Simulation summary

At the r2SCAN level, ReMn2GeC (P4/mmm) shows a largest atomic moment of 2.89 μB, a magnetisation of 0.00 T, a size of the spin polarisation at Fermi level of 0.00 % and a lead of parallel spins over the best other order of -96 meV per magnetic atom.

According to r2SCAN, TiCrAs (P-62m) has a volume of 14.9 Å³ per atom.

At the r2SCAN level, SrLa2CuO5 (Pnma) shows a density of 5.98 g/cm³, an energy above competing phases of 88 meV/atom and a cohesive energy of 5.91 eV/atom.

At the derived from diffusion Monte Carlo on cohesion (with LDA's fixed nodes) and from the RPA on formation and cohesion (on r2SCAN's orbitals) level, Ca2SBr2 (Pnma) shows a shortfall of the RPA's cohesive energy of 0.28 eV per atom.